Calculated properties

zirconium trialuminide [I4/mmm, #139], aluminum atoms randomly occupying zirconium lattice sites, Strukturbericht D023, 5.8 defects/100 lattice sites = 23% of Zr sites
functional: PBEsol
typical nearest-neighbour Zr–Zr separation: 3.96 Å
typical distance d(Zr–Al) to the closest Al atom: 2.81 Å
typical nearest-neighbour Al–Al separation: 2.79 Å

zirconium nitride [Fm-3m, #225], randomly distributed Zr vacancies, Zr-site fraction 24%, overall site fraction 12.0/100
functional: PBEsol
typical nearest-neighbour Zr–Zr separation: 3.13 Å
typical distance d(Zr–N) to the closest N atom: 2.08 Å
typical nearest-neighbour N–N separation: 2.96 Å